Calculated properties

crystal, space group, system, method, result
La2MgMnO6, R-3, at 300 K, r²SCAN+U, phonon frequency at which cumulative κ_lat reaches 50% of the total 92 cm⁻¹; phonon frequency at which cumulative κ_lat reaches 90% of the total 406 cm⁻¹
Pa2Br8Cl, C2/m, -, r²SCAN+rVV10, site-projected magnetic moment of Pa 0.50 Bohr magnetons
FrPoF6, R-3m, -, r2SCAN, ΔH_f -2.3 eV per atom
Al2Sn(BO3)2F2, I41/amd, point defect O_F, r²SCAN with HSE06 band edges, luminescence band width at 300 K for capture of an electron by the defect with charge 0 0.84 eV